Calculated properties

Task: estimate the DFT-r2SCAN result for CoBe12 in I4/mmm.
Answer: shear modulus 120 GPa and Young's modulus 277 GPa

Task: estimate the r2SCAN+rVV10 result for BiIn2Te4 in I4/m.
Answer: shear modulus 14 GPa and Young's modulus 33 GPa

Task: estimate the r2SCAN+rVV10 result for LiZnBe2AlS5 in Cmc2_1, no. 36.
Answer: shear modulus 33 GPa and Young's modulus 85 GPa

Q: What does r2SCAN+rVV10 give for Pt33Te31 in R3m, no. 160?
A: The shear modulus is 28 GPa and the Young's modulus is 74 GPa.

Q: What does r2SCAN+rVV10 give for Sr2SnSe3 in C2/m?
A: The shear modulus is 29 GPa and the Young's modulus is 72 GPa.

Task: estimate the DFT-r2SCAN result for NiPt in R-3m, no. 166.
Answer: shear modulus 104 GPa and Young's modulus 270 GPa

Task: estimate the DFT-r2SCAN result for CsHf2S4 in P21/m.
Answer: shear modulus 20 GPa and Young's modulus 52 GPa

Task: estimate the DFT-r2SCAN result for Gd12Ga6Al10Hf3O48 in R-3, no. 148.
Answer: shear modulus 84 GPa and Young's modulus 215 GPa

Task: estimate the DFT-r2SCAN result for Ca2PbZrSi2O10 in P-1, no. 2.
Answer: shear modulus 63 GPa and Young's modulus 161 GPa

Task: estimate the DFT-r2SCAN result for pyrochlore La2Hf2O7 in Fd-3m, no. 227.
Answer: shear modulus 95 GPa and Young's modulus 241 GPa

Q: What does DFT-r2SCAN give for CaWO4 in Pbcn, no. 60?
A: The shear modulus is 37 GPa and the Young's modulus is 99 GPa.
In experiments on CaWO4 (I41/a), the Young's modulus is 96 GPa. In experiments on CaWO4 (tetragonal, I41/a), the shear modulus is 37.23 GPa (293 K, Hill average of single-crystal elastic constants).

Q: What does r2SCAN+rVV10 give for ordered Cs1.5Na0.5Cd2Te3 in F222, no. 22?
A: The shear modulus is 9 GPa and the Young's modulus is 22 GPa.